Calculated properties

Compound & Space group & Method & Theoretical E$_g$^dir (G0W0+SOC) [eV] & Theoretical energy of the minimum direct gap above E$_g$ in G₀W₀ with SO coupling [eV] \\
\hline
beta-hafnium molybdate & No. 15 & G0W0@r2SCAN (with r2SCAN's spin-orbit coupling added) & 4.92 & 0.10 \\
Sr-Sn compound Sr$_2$Sn & No. 62 & G0W0@r2SCAN (with r2SCAN's spin-orbit coupling added) & 0.73 & 0.00 \\
MgGa2SnN4 & I-42m & G0W0@r2SCAN (with r2SCAN's spin-orbit coupling added) & 2.62 & 0.00 \\
Y2TeSe2 & Immm & G0W0@r2SCAN (with r2SCAN's spin-orbit coupling added) & 2.96 & 0.46 \\
rubidium mercury bromide RbHg$_2$Br$_5$ & No. 11 & G0W0@r2SCAN (with r2SCAN's spin-orbit coupling added) & 3.87 & 0.00 \\
OsAsP & No. 10 & G0W0@r2SCAN (with r2SCAN's spin-orbit coupling added) & 1.25 & 0.23 \\
Zr$_3$SiO$_8$ & No. 121 & G0W0@r2SCAN (with r2SCAN's spin-orbit coupling added) & 6.34 & 0.20 \\
tetragonal magnesium fluoride & - & G0W0@r2SCAN & 12.57 & 0.00 \\
Cd$_3$TeSe$_2$ & No. 43 & G0W0@r2SCAN (with r2SCAN's spin-orbit coupling added) & 1.49 & 0.00 \\
RuAsP & No. 10 & G0W0@r2SCAN (with r2SCAN's spin-orbit coupling added) & 1.18 & 0.51 \\
CdZnSeS & No. 160 & G0W0@r2SCAN (with r2SCAN's spin-orbit coupling added) & 1.83 & 0.00 \\
cadmium zinc selenide CdZn$_2$Se$_3$ & No. 9 & G0W0@r2SCAN (with r2SCAN's spin-orbit coupling added) & 2.18 & 0.00 \\
GdFeO3-type BiRhO$_3$ & - & G0W0@r2SCAN (with r2SCAN's spin-orbit coupling added) & 1.45 & 0.26 \\
CaBi$_2$O(BO$_3$)$_2$ & No. 176 & G0W0@r2SCAN (with r2SCAN's spin-orbit coupling added) & 4.03 & 0.00 \\
Bi$_2$OTe$_2$ & No. 129 & G0W0@r2SCAN (with r2SCAN's spin-orbit coupling added) & 0.68 & 0.16 \\
barium gallium aluminum oxide BaGaAlO$_4$ & No. 5 & G0W0@r2SCAN (with r2SCAN's spin-orbit coupling added) & 6.41 & 0.00 \\
lithium zinc selenide Li$_2$ZnSe$_2$ & No. 156 & G0W0@r2SCAN (with r2SCAN's spin-orbit coupling added) & 3.00 & 0.00 \\
Sn$_6$SiO$_8$ & No. 186 & G0W0@r2SCAN (with r2SCAN's spin-orbit coupling added) & 3.23 & 0.04 \\
scheelite strontium tungstate & - & G0W0@r2SCAN (with r2SCAN's spin-orbit coupling added) & 7.01 & 0.00 \\
RbAlP & C2/m & G0W0@r2SCAN (with r2SCAN's spin-orbit coupling added) & 1.97 & 0.47 \\
monoclinic strontium metaniobate & - & G0W0@r2SCAN (with r2SCAN's spin-orbit coupling added) & 5.00 & 0.00 \\
CaWN3 & C2/m & G0W0@r2SCAN (with r2SCAN's spin-orbit coupling added) & 1.47 & 0.03 \\
thallium lead zirconium selenide Tl$_2$PbZrSe$_4$ & No. 15 & G0W0@r2SCAN (with r2SCAN's spin-orbit coupling added) & 1.84 & 0.76 \\
strontium pyroantimonate & No. 74 & G0W0@r2SCAN (with r2SCAN's spin-orbit coupling added) & 4.36 & 0.31 \\